crystal & space group & system & theory & remark & result \\
\hline
CdBeF4 & Cmmm & - & mBJ & - & hole effective mass (harmonic mean over directions) 1.732 m₀ \\
monoclinic Ga₆P₄SbAs & Pm, no. 6 & - & revPBE & - & hole effective mass (harmonic mean over directions) 0.181 m₀ \\
ZrGeO4 & I-4m2 & - & revPBE & doubtful & hole effective mass (harmonic mean over directions) 5.667 m₀ \\
rhombohedral KO₃Br & R3m, no. 160 & - & DFT-r2SCAN & - & hole effective mass (harmonic mean over directions) 1.450 m₀ \\
monoclinic Sc₃AlN₄ & C2/m, no. 12 & shear strain of +4.5% between the [100] and [010] directions & DFT-PBE & - & hole effective mass (harmonic mean over directions) 0.422 m₀; E_strained − E_unstrained 8.624 meV per atom; shearing stress (τ) 5.716 GPa \\
tetragonal Ca₂ZrTiO₆ & P4/mmm, no. 123 & - & DFT-PBEsol & doubtful & hole effective mass (harmonic mean over directions) 1.433 m₀ \\
rhombohedral potassium lutetium sulfide (KLuS₂) & R3̄m, no. 166 & at 2 GPa & DFT (LDA) & - & hole effective mass (harmonic mean over directions) 0.438 m₀ \\
orthorhombic HgBe₃S₂Se₂ & Pmm2, no. 25 & - & DFT-PBEsol & doubtful & hole effective mass (harmonic mean over directions) 0.626 m₀ \\
monoclinic ZrPtS₄ & P2/c, no. 13 & at 2 GPa & r²SCAN+D3(BJ)-ATM & - & hole effective mass (harmonic mean over directions) 0.621 m₀ \\
InScN2 & Cm & - & DFT-r2SCAN & doubtful & hole effective mass (harmonic mean over directions) 2.052 m₀ \\
hexagonal Ca₂PH & P6̄m2, no. 187 & at 6 GPa & DFT (LDA) & - & hole effective mass (harmonic mean over directions) 1.085 m₀ \\
tetragonal Sr₂TiSnO₆ & I4/m, no. 87 & +0.75% axial strain in the [001] direction & DFT (LDA) & doubtful & hole effective mass (harmonic mean over directions) 1.880 m₀ \\